| crystal | space group | system | theory | remark | result |
|---|---|---|---|---|---|
| Si2H6* → SiH3SiH2* + H* on Cl-precovered Ni/Si-terminated NiSi(111) (6.9 Cl/nm²) | - | simulation cell of 1.16 nm² in the surface plane | harmonic transition-state theory on RPBE//rev-vdW-DF2 | the surface itself rearranges; the reactant is unbound in this method, so this means little | log10 of the forward rate coefficient in s⁻¹ at 200 °C 9.5; log10 of the forward rate coefficient in s⁻¹ at 300 °C 9.9; log10 of the forward rate coefficient in s⁻¹ at 400 °C 10.2 |
| a Si vacancy near the interface of pseudomorphic Si on Si0.75Ge0.25(001) | - | 7.6 Å into the Si0.75Ge0.25 from interface 1, at a site bonded to 1 Ge + 3 Si | HSE06 | one site in one model; shallow levels aren't counted; a broken-symmetry spin state | stable defect charge at E_F − E_V = 0, with E_V that of Si0.75Ge0.25 1 e; stable charge state at the CBM of Si0.75Ge0.25 -2 e |
| a-SiCN:H (21 at.% H, Si46N32C26H28) | - | one NH3 molecule, at one cell's bottleneck, in a ring of 7 Si, 2 C and 5 N atoms, centred 1.33 Å from the nearest atom of the undisturbed glass, closest contact H to H 1.70 Å | r²SCAN+rVV10 | the glass is a bond-switching model; bonds of the glass change; for the intact gas, which may also react with the glass; counted from a lower form of the glass; a lower path may be missing | hopping distance for the barrier crossing 2.5 angstrom; max. net displacement of a matrix atom in the diffusion jump 1.1 angstrom; barrier height of that single hop above the higher of its two minima, at coarser numerical settings 0.66 eV; single-hop migration barrier from the deeper site (coarser settings) 1.56 eV |
| gaseous SbH2(NH2) | - | name: amidodihydridoantimony | binary-encounter-Bethe (BEB) theory on Hartree-Fock orbitals with an ωB97M-V threshold | this method missed its lab check | maximum total electron-impact ionization cross section 7.90 Å² |
| wurtzite AlN | P63mc | Os on Al's site, charge +2, spin 1/2, about Cs symmetry, nucleus: Os with 4 N at 1.87 to 2.01 Å, part of the defect and with the most spin | DD-PBE0 on HSE06 geometries | transition-metal guests' couplings missed their lab check; much of the isotropic part may be the PAW potential's error; the PAW potential made test molecules' isotropic parts too large; the orbital term is left out, and may be large; the isotropic part lacks core polarization | ¹⁸⁹Os isotropic hyperfine coupling constant -263 MHz |
| antipolar Pbca phase of ZrO2 with 6.25% cation-site V and 3.12% anion-site N substitution | - | zero external stress, random alloy modelled by one Zr30V2O62N2 SQS | HSE06 on r²SCAN+rVV10 geometries | not checked against measurements | computed bandgap energy (counting any defect levels) 3.84 eV |
| otherwise clean Ge(111)-2×2 with adatoms | - | reaction I* + H* → HI(g) (recombinative desorption) at an adatom and the nearest rest atom (Ge-I and Sn-H), 1.66 nm² cell | transition-state theory on r²SCAN+rVV10 | this method missed its lab check on barriers; the products lie above the transition state; the saddle may be that of another motion | log k (base 10, s⁻¹), 300 °C 4.5; log k (base 10, s⁻¹), 400 °C 5.8; log k (base 10, s⁻¹), 500 °C 6.7 |
| MFM capacitor at 0 V (ferroelectric: Pca21 Hf0.5Zr0.5O2 (111), both electrodes: Rh (111)) | - | 6 cation planes thick, ordered alloy, fcc Rh strained to fit the film, abrupt single-domain model, polarization counted from cubic fluorite, with 1/2 N added for each outermost cation at its top interface, polarized away from the top interface | LDA on r²SCAN+rVV10 geometries | not checked against measurements | E_z in the film (+z along the out-of-plane polarization) -3.0 MV/cm |
| bare rutile SnO2(110) | - | ligand transfer O* + MoF6 → O-MoF5* + F*, which hands F to a top Sn atom (originally bonded to 5 O), 1.29 nm² cell | ωB97M-V//r²SCAN+rVV10 | not checked against measurements; a higher saddle may lie on the way; sensitive to the slab's thickness; the saddle may be that of another motion | ΔE‡ relative to the adsorbed state 0.03 eV; transition-state energy relative to the separated reactants -1.72 eV; energy barrier for the back reaction 0.38 eV; largest cumulative energy rise between any state and a later one on the reaction pathway 0.03 eV |
| bare TiN(111), ending in Ti | - | O atom (bonded to 3 Ti of the surface; one of 4 alike) of reacted RuO4 (split into Ru (on Ti) and 4 × O (on Ti)), θ = 1.08 nm⁻² | r²SCAN+rVV10 | other products may be lower | minimum adsorbate–substrate bond length d(O–Ti) 1.94 angstrom; longest adsorbate–surface O–Ti bond 1.99 angstrom; vertical distance above the highest heavy atom of the adsorbate-free surface 1.1 angstrom |
| aq. reaction producing Si(OH)(NH2)3 + SiH4 from Si(NH2)3(SiH3) + H2O | - | 1 molar in pure water, molecules treated as undissociated, explicit solvent omitted | LC-ωPBE-D3(BJ)/SMD//B3LYP-D4 | checked against only a few measurements | ΔG_rxn at 25 °C -113.8 kJ mol⁻¹ |
| amorphous 1:4:1 indium-gallium-zinc oxide | - | Zn atom (bonded to 4 O; 3.97 Å from the defect) at an O vacancy holding one H (charge +1; as H on metal; the missing O was bonded to 2 Ga and 1 Zn; nearest metals Zn at 1.6 Å, Ga at 1.7 Å, Ga at 3.1 Å, Ga at 3.1 Å and Ga at 3.3 Å) | r²SCAN | not checked against measurements; a learned potential made the glass; without the cell's charged background, about 0.2 eV higher per unit of positive charge; with the core hole its sign may differ | initial-state Zn 1s core-level shift (CLS) from the mean Zn binding energy in the defect-free film -0.31 eV; Zn 1s binding energy shift in the initial-state approximation, relative to the same atom without the defect -0.45 eV |